DFT results

Compound & Symmetry & Theory & Result \\
\hline
NaLiZn2Br6 & C2/c & r2SCAN + SOC & valence spin splitting 0.00 meV; valence spin splitting coefficient α 0.00 eV Å; conduction spin splitting 0.00 meV; conduction spin splitting coefficient α 0.00 eV Å \\
orthorhombic P4S3 (phosphorus sesquisulfide) & Pnma, no. 62 & r2SCAN + SOC & valence spin splitting 0.00 meV; valence spin splitting coefficient α 0.00 eV Å; conduction spin splitting 0.00 meV; conduction spin splitting coefficient α 0.00 eV Å \\
tetragonal At1 Bi1 O2 Pb1 & I4mm, no. 107 & r2SCAN + SOC & valence spin splitting 0.00 meV; conduction spin splitting 400 meV; conduction spin splitting coefficient α 2.5 eV Å \\
cubic Al1 Ba1 H6 Rb1 & F-43m, no. 216 & r2SCAN + SOC & valence spin splitting 0.00 meV; conduction spin splitting 0.00 meV \\